Calculated properties

1. ordered LiIn0.5Ga0.5Se2 in I-42m, no. 121: r2SCAN+SOC volume 24.5 Å³ per atom
2. C1 Pb2 in I-4m2, no. 119: HSE volume 24.6 Å³ per atom
3. ordered Zr4Zn0.5Cd0.5Ga in P422, no. 89: r²SCAN density of states within about 0.4 eV of the Fermi level 1.092 states/eV per atom, highest zone-centre vibration of the computed cell 253.7 cm⁻¹, energy of mixing from Zr4ZnGa and Zr4CdGa in the I422 structure -0.256 meV/atom
4. Mo3 Nb2 Ti1 in Cmm2, no. 35, biaxial ε∥ = +2.4%, (100) plane: LDA density of states within about 0.2 eV of the Fermi level 1.085 states/eV per atom
5. Sr3Hf2TiPt6 in Cmmm: AM05 (remark: doubtful: it includes the strain energy of another functional's geometry) formation energy -0.80 eV per atom
6. Cr1 Pt4 V1 in Pmmm, no. 47, ε_[010] = +1.5%, uniaxial: SevenNet-l3i5 (machine-learned potential) energy relative to the unstrained cell 0.619 meV/atom, uniaxial stress, positive in tension 0.936 GPa
7. Ir1 Zr2 in I4/mcm, no. 140: GGA-PBEsol lowest optical phonon at the zone centre (negative if imaginary) 73.31 cm⁻¹
8. Ca1 F6 La1 Na1 in P3, no. 143, biaxial ε∥ = -2%, (0001) plane: LDA energy relative to the unstrained cell 5.070 meV/atom, mean in-plane stress, positive in tension -2.867 GPa
9. ordered MgAs0.5P3.5 in P1, no. 1: GGA-PBEsol volume 19.8 Å³ per atom
10. Cl6 Cs1 Ga1 Pb1 in P312, no. 149: HSE computed band gap 4.58 eV
11. Pt3Au2 in P-3m1: r2SCAN+rVV10 (remark: doubtful: it includes the strain energy of another functional's geometry) formation energy 0.05 eV per atom
12. TiSnTe4 in P2221: HSE computed band gap 0.00 eV
13. Fe1 Ir5 in Cmmm, no. 65: r2SCAN+SOC net magnetic moment 0.00 μB per atom
14. NbPtGa in F-43m, +2% uniaxial strain along [001]: LDA energy relative to the unstrained cell 2.953 meV/atom, uniaxial stress, positive in tension 2.722 GPa
15. Cl3 Co1 Tl1 in P6_3/mmc, no. 194, biaxial ε∥ = -1.6%, (10-10) plane: HSE net magnetic moment 0.60 μB per atom
16. CdCN2 in R-3m: r²SCAN computed band gap 2.78 eV
17. Ag1 Al1 Co2 in P3m1, no. 156, ε_[1-100] = -1%, uniaxial: EAM (force field) (remark: without LO-TO splitting) highest zone-center phonon frequency 294 cm⁻¹
18. Lu2Zn2Al4SiGe in Amm2, on the lattice of La2Zn2Al4SiGe: GGA-PBEsol density of states within about 0.2 eV of the Fermi level 0.529 states/eV per atom
19. Nb4 W1 in R-3m, no. 166: r2SCAN+SOC volume 17.5 Å³ per atom
20. Cs2 I5 In2 K1 in C2/m, no. 12: PET-MAD-S 1.6 (machine-learned potential) transverse speed of sound in a polycrystal 1.089 km/s, elastic Debye temperature 99.21 K
21. omega-Ti, +2.4% axial strain along [1-100] at fixed cross-section: r²SCAN mean distance to the nearest neighbour 2.710 Å, shortest distance from Ti to its first shell of neighbours 2.653 Å, longest distance from Ti to its first shell of neighbours 3.047 Å
22. Ti2Co in I4/mcm: GGA-PBEsol (remark: without LO-TO splitting) highest zone-center phonon frequency 296 cm⁻¹
23. F4 Se3 Te1 Y4 in Cm, no. 8: DD-RSH-CAM computed band gap 2.34 eV
24. Cl6 Na2 Sn1 in P-31m, no. 162: r²SCAN static dielectric constant 6.4
25. Ca2AgAu4Sb3 in P-4m2: GGA-PBEsol density of states within about 0.2 eV of the Fermi level 0.332 states/eV per atom
26. Bi1 I1 O2 Zn1 in I4mm, no. 107: AM05 volume 20.3 Å³ per atom
27. Al1 Ga3 N3 P1 in Cm, no. 8: r2SCAN+D3(BJ)-ATM energy of mixing from Ga4N3P and Al4N3P in the Cm structure -4.135 meV/atom
28. Be1 Cd1 Te4 Zn2 in P-42m, no. 111: r²SCAN volume 28.6 Å³ per atom
29. Cd2 Mn1 S3 in P6_3mc, no. 186: r2SCANh (remark: not the ground state) largest spin moment on one atom 4.508 μB
30. Al1 Cu2 S2 Se2 Tl1 in P1, no. 1: HSEsol energy of mixing from Cu2TlAlSe4 and Cu2TlAlS4 in the I-4 structure 2.911 meV/atom
31. As1 Au1 Cs2 in Cmcm, no. 63, biaxial ε∥ = -0.75%, (001) plane: r²SCAN (remark: without LO-TO splitting) highest zone-center phonon frequency 200 cm⁻¹
32. Ga1 Si5 in P-6m2, no. 187: r²SCAN formation energy 0.63 eV per atom